DFT results

Crystal  Symmetry  Case  Theory  Energy relative to the unstrained cell [meV/atom]  Mean in-plane stress, positive in tension [GPa]
Ga₂NAs  Cm, #8  ε_biax = +1% in the (001) plane  MACE-MPA-0 (machine-learned potential)  0.996  0.923